| Compound | Space group | Case | Functional | Remark | Result |
|---|---|---|---|---|---|
| perovskite CaTiO3 | - | (001) film at -3% biaxial strain, space group Pm, pseudocubic axes a ≤ b, single domain at 0 K and fixed strain | LDA | the same calculation in r2SCAN+rVV10 missed its lab check; the cell is polar, so this may be a frozen ferroelectric's response; r2SCAN+rVV10 missed a lab check of how strain shifts anatase's soft mode; r2SCAN+rVV10 overestimates undoped CaTiO3's permittivity | out-of-plane induced polarization at 1 MV/cm (softer sense) 6.31 μC/cm²; out-of-plane W_st at 1 MV/cm (softer field polarity) 3.52 J/cm³ |
| amorphous In-Ga-Zn oxide (In:Ga:Zn = 10:1:1) | - | O atom (neighbours In at 2.04 Å (which has 5 O), In at 2.08 Å (5 O), In at 2.22 Å (5 O); 2.71 Å from the defect) at interstitial H (charge -1; as H on metal; nearest metals In at 1.8 Å, In at 1.8 Å, In at 3.2 Å, In at 3.3 Å and In at 3.5 Å) | r²SCAN | not checked against measurements; a learned potential made the glass; usually not the lowest form at this charge; includes a lasting rearrangement of the glass; without the cell's charged background, about 0.2 eV higher per unit of positive charge; with the core hole its sign may differ | O 1s binding energy shift without final-state effects, relative to the O average in the defect-free film -0.16 eV; initial-state oxygen 1s core-electron binding energy minus that of the same atom without the defect -0.68 eV |
| Zn-doped anatase TiO2 with 2 Zn substituting for Ti and 2 oxygen vacancies per 8 formula units | - | energetically preferred among sampled configurations, mechanically free, P21 structure, axes a ≤ b of the anatase parent cell | PBEsol on r²SCAN+rVV10 geometries | not checked against measurements; the anatase cell is probably only metastable; the anatase cell is partly reconstructed | mean Ti Born charge Z* parallel to a 5.24 e; mean Born charge of titanium in the b direction 5.20 e; mean Z*_cc(Ti) 5.33 e; mean Zn Born charge Z* parallel to a 2.44 e; mean Born charge of zinc in the b direction 2.35 e; mean Z*_cc(Zn) 2.56 e |
| ferroelectric LiNbO3 | R3c | Cr on Nb's site | DD-RSH-CAM | - | distance between Cr and its nearest neighbor O in the +1 charge state 1.59 Å; chromium displacement from the lattice site in the +1 charge state 0.04 Å; distance between Cr and its nearest neighbor O in the 0 charge state 1.59 Å; chromium displacement from the lattice site in the 0 charge state 0.05 Å; distance between Cr and its nearest neighbor O in the -1 charge state 1.77 Å; chromium displacement from the lattice site in the -1 charge state 0.05 Å |
| bromine–tin neutral-atom pair in isolation | - | head-on approach along the lowest potential curve found, at the stated c.m. energy | scalar-relativistic MP2 | not checked against measurements | distance of closest approach at 1000 eV 0.673 Å; distance of closest approach at 3000 eV 0.4743 Å |
| aqueous acid attack by H3O⁺ on cluster-modeled TiO2 (TiF3-OTi(OH)3) with hydrolytic Ti-O bond rupture | - | 3 more waters included explicitly, 1 mol dm⁻³ etchant, proceeds by hydrolysis | ωB97M-V/SMD//B3LYP-D4 | this method missed its lab check; the change with temperature is unreliable; probably too high, as the hydronium must stay beside the bond; the metal has fewer neighbors than in many solids, so may react far more easily than its film; the metal may hold too few waters; ωB97M-V's barriers on metals are below measured ones; forms with a further bridge, which can be much lower, were left out | Δ‡G at 80 °C (greatest increase from the reactants or any preceding local minimum) 56.7 kJ/mol; lg(k/s⁻¹) per bond from Eyring theory at 80 °C and c(etchant) = 1 mol/L 4.5; Δ‡G at 160 °C (greatest increase from the reactants or any preceding local minimum) 71.5 kJ/mol; lg(k/s⁻¹) per bond from Eyring theory at 160 °C and c(etchant) = 1 mol/L 4.3 |
| bare amorphous HfO2 | - | MoCl5 adsorbed on a full inhibitor layer of butanethiol (bound by BuSH → C4H9S* + H*; 0.8 per nm²), 1.19 nm² cell | transition-state theory on HSE06-D3(BJ)//r²SCAN+rVV10 | not checked against measurements; one patch of a glass that a learned potential made; with estimated vibrations | Arrhenius activation energy for molecular desorption (400 °C) 2.79 eV; base-10 logarithm of the rate constant for desorption of the intact molecule in s⁻¹ at 250 °C -10.1; base-10 logarithm of the rate constant for desorption of the intact molecule in s⁻¹ at 400 °C -4.1; base-10 logarithm of the rate constant for desorption of the intact molecule in s⁻¹ at 550 °C -0.3 |
| clean (010) face of orthorhombic NiSi (Pnma, shortest axis b) | - | Xe atom (bonded to Ni of the surface) of reacted XeF2 (split into Xe (on Ni) and 2 × F (on Si)), 0.89 nm⁻² coverage | r²SCAN+rVV10 | the thin slab distorts; the surface is metastable, as it has a lower form; other products may be lower | Xe(adsorbate)-Ni(surface) bond distance 2.91 Å; vertical position with respect to the top non-H surface atom prior to adsorption 2.9 Å |
| diamond cubic Si | Fd-3m | substitutional Ag atom, lowest-energy configuration for each charge state | r²SCAN | the spin is unsure | triply degenerate eigenvalue of the elastic dipole tensor (q = 0, > 0 for dilatation of the crystal) 3.0 eV |
| ZrCuSi2 | P4/nmm | r2SCAN structure | PBEsol | - | average Fermi velocity 5.51 ×10⁵ m/s |
| CCHCO* → CHC* + CO* on Ni(111) | - | - | RPBE//rev-vdW-DF2 | - | activation barrier relative to the adsorbed reactant 0.38 eV |
| gaseous GaF | - | name: gallium monofluoride | PBE0-D3(BJ)//ωB97X-D3(BJ) | - | first vertical ionization energy 10.56 eV |
| wurtzite AlN with 8.33% Gd on the cation sublattice | - | (0001) film, +1% biaxial strain, Al44Gd4N48 SQS cell, homogeneous polarization switching via the h-BN-like structure | r²SCAN+rVV10 | this method missed its lab check; real films switch at far lower fields | ideal coercive field from the steepest point of the switching energy profile, forward 31.7 MV/cm; backward intrinsic coercive field (maximum-slope estimate from the switching path) 31.5 MV/cm |
| amorphous SiO2 with 4.1 OH/nm² | - | reaction O-H* + HfCp2Me2 → O-Hf(C5H5)Me2* + CpH (HfCp2Me2 = bis(cyclopentadienyl)dimethylhafnium), surface cell area 1.45 nm² | HSE06-D3(BJ)//r²SCAN+rVV10 | r2SCAN+rVV10 missed its lab check on barriers; one patch of a glass that a learned potential made; the saddle may be that of another motion; the slab has a lower form | reaction barrier from the adsorbed state 1.64 eV; saddle-point energy relative to the isolated reactants 0.29 eV |
| W(110) (clean surface) | - | Si2Cl6 adsorbed on a full inhibitor layer of aniline (bound by aniline → C6H6N* + ½ H2; 2.0 per nm²), surface cell area 1.48 nm² | optB88-vdW//r²SCAN+rVV10 | not checked against measurements | molecular adsorption energy, E(surface + molecule) − E(surface) − E(molecule) -2.16 eV |
| the reaction ScCp2Cl* + AlCl3* → ScCp2* + AlCl4* on Al/Sc-terminated Al3Sc(111) | - | - | RPBE//rev-vdW-DF2 | further bonds break past the saddle | E_act vs. separately adsorbed reactants 0.90 eV |
| gas-phase reaction Si(CH3)3(N(CH3)2) + cyclo[OSiH2OSiH2OSiH2OSiH2] → Si(CH3)3(OSiH2OSiH2OSiH2OSiH2N(CH3)2) | - | second reactant: a molecular model of a siloxane ring of four Si; surface modeled: silica | PW6B95-D3(BJ)//ωB97X-D3(BJ) | not checked against measurements | ΔH‡(298 K) relative to separated reactants on the singlet surface 84.6 kJ/mol |
| β-N4Si3 | P63/m | B at the Si position paired with B at the Si position, charge -1, spin 1/2, about Cs symmetry, nucleus: N with 2 B at 1.71 to 1.73 Å and 1 Si at 1.81 Å, with the most spin | DD-PBE0 on HSE06 geometries | - | isotropic hyperfine parameter A_iso of ¹⁴N 36.8 MHz; dipolar hyperfine coupling T of ¹⁴N (A∥ = A_iso + 2T) 40.0 MHz; ¹⁴N NQCC 3.48 MHz; net spin within the atom's Voronoi cell 0.823 electrons |
| e + GaCl(NH3) → NH3 + GaCl+ + 2e (dissociative ionization, gas phase) | - | - | PBE0-D3(BJ)//ωB97X-D3(BJ) | not checked against measurements | E_th (thermochemical, 0 K) 10.23 eV |
| hydroxylated (-111) surface of monoclinic ZrO2, with 4.5 bridging OH groups per nm² | - | reaction Ru(tmm)(CO)3 → Ru(tmm)(CO)2* + CO (Ru(tmm)(CO)3 = tricarbonyl(trimethylenemethane)ruthenium) at a full inhibitor layer of (dimethylamino)trimethylsilane (bound by SiMe3(NMe2) + H* → SiC3H9* + C2H7N; 3.0 per nm²), surface cell area 1.33 nm² | optB88-vdW//r²SCAN+rVV10 | not checked against measurements; from a constrained structure, not a true saddle | saddle-point energy relative to the isolated reactants 3.48 eV; reaction barrier from the adsorbed state 4.07 eV; inhibitor-induced shift in transition-state energy (inhibited minus uninhibited surface, each at its best site) 2.85 eV |
| 2H-WSe2 (space group P63/mmc) with Re replacing 4.17% of the W atoms (6.7×10²⁰ cm⁻³) | - | bulk layered crystal, periodic array of neutral dopants, at the undoped r2SCAN+rVV10 lattice, site symmetry mm2, no spin-orbit coupling | LAK on r²SCAN+rVV10 geometries | not checked against measurements; another form is close in energy, and other methods may prefer it; other states lie between the host-like edges | theoretical doping-induced band gap change between the host-like band edges 0.023 eV |
| C | Fd-3m | interstitial Au atom, Δμ_i = 0 for all elements, relative to the elemental phases | r²SCAN with HSE06 band edges | a lower state may be missing; not converged with the cell's size; the guest may have taken a host atom's site; not checked against measurements | defect formation energy at mid-gap 23.57 eV; ground-state defect charge for E_F − E_V = E_g/2 1 e |
| Cl at the Σ3 (112)[1-10] symmetric tilt grain boundary in fcc Ir | - | one solute atom per 0.72 nm² | PBEsol | only its sign in r2SCAN was checked against measurements | Rice-Wang change in work of separation per solute atom, solute left in its as-cleaved position (negative if embrittling) -3.24 eV |
| Pd | Fm-3m | pure shear stress on the (111) plane in the [11-2] direction | r²SCAN | a lower, probably false magnetic state was set aside | volumetric strain at a shear strain of 17.5% 0.4 %; volumetric strain at a shear strain of 18.4% 0.5 %; volumetric strain at a shear strain of 19.2% 0.5 %; volumetric strain at a shear strain of 21% 0.6 %; volumetric strain at a shear strain of 24.5% 0.7 % |
| amorphous TiO2 with 4.1 OH/nm² | - | reaction O-H* + HfCl4 → O-HfCl3* + HCl, 10 Pa gas pressure, 1.46 nm² cell | transition-state theory on HSE06-D3(BJ)//r²SCAN+rVV10 | r2SCAN+rVV10 missed its lab check on sticking probabilities; one patch of a glass that a learned potential made; with estimated vibrations | E_a(from adsorbed state, 250 °C) in the Arrhenius rate law 0.55 eV; log10(k/s⁻¹) from the adsorbed state at 250 °C 7.7; log k_b (base 10, backward reaction, s⁻¹) at 250 °C 11.0; log10 of the reactive uptake coefficient at 250 °C 0.0 |
| rutile TiO2 with 1 Ge for Ti in 16 formula units | - | stress-free, space group Fmmm | r²SCAN+rVV10 | not checked against measurements | fractional contribution of oxygen to the valence band edge 0.97; Ti character of the CBM 0.93 |
| gaseous MoCl(CO)4⁻ | - | singlet, anion of: tetracarbonylchloromolybdenum | ωB97X-D3(BJ) | - | r(Mo-Cl) 2.462 Å; minimum Mo–C distance between central atom and ligand 1.921 Å; maximum centre-to-ligand Mo–C distance 2.037 Å; minimum C-Mo-C angle 85 deg; widest C–Mo–C angle 172 deg; smallest C–Mo–Cl bond angle 94 deg |
| a-In-Ga-O (cation ratio In:Ga = 1:5) | - | Ga atom (bonded to 6 O; 2.89 Å from the defect) at interstitial H (charge +1; as a hydroxyl; nearest metals Ga at 2.3 Å, Ga at 2.6 Å, Ga at 2.6 Å, Ga at 2.7 Å and Ga at 2.9 Å) | r²SCAN | such values missed their lab check; a learned potential made the glass | quadrupole interaction constant C_Q of the ⁷¹Ga nucleus -8.3 MHz; quadrupolar asymmetry parameter η_Q 0.50 |
| Co-Be compound CoBe12 | I4/mmm | crystal structure from r2SCAN | r²SCAN | - | ρ₀λ product along a (constant mean free path approximation) 20.5 ×10⁻¹⁶ Ω m²; ρ₀λ product along c (constant mean free path approximation) 18.5 ×10⁻¹⁶ Ω m²; ρ_0λ from the directionally averaged conductivity in the constant-mean-free-path approximation 19.8 ×10⁻¹⁶ Ω m² |
| amorphous In-Ga-Zn oxide (In:Ga:Zn = 2:3:1) | - | Ga atom (neighbours O at 1.81, 1.82, 1.86 and 2.00 Å; nearest metal Ga at 3.14 Å; 2.42 Å from the defect) at interstitial H (charge +1; as a hydroxyl; nearest metals Ga at 2.4 Å, Zn at 2.8 Å, In at 2.8 Å, In at 3.4 Å and In at 3.5 Å) | r²SCAN | not checked against measurements; a learned potential made the glass; without the cell's charged background, about 0.2 eV higher per unit of positive charge; with the core hole its sign may differ | Ga 1s binding energy shift without final-state effects, relative to the Ga average in the defect-free film 0.44 eV; initial-state gallium 1s core-electron binding energy minus that of the same atom without the defect 0.61 eV |
| ordered Hf0.5Zr0.5O2 | Cmmm | interstitial Zn atom, Δμ_i = 0 for all elements, relative to the elemental phases | r²SCAN with HSE06 band edges | a lower state may be missing; not checked against measurements | defect formation energy at mid-gap 0.62 eV; ground-state defect charge for E_F − E_V = E_g/2 2 e |
| reaction Rh(acac)(CO)2* → Rh(CH3C(O)CHC(CH2)O)(CO)2* + H* on Si-terminated MnP-type RhSi(011) (axes b < a < c) | - | acac: acetylacetonate | rev-vdW-DF2 | this method missed its lab check | activation barrier relative to the adsorbed reactant 0.38 eV; E_TS relative to the gas-phase reactant -2.54 eV |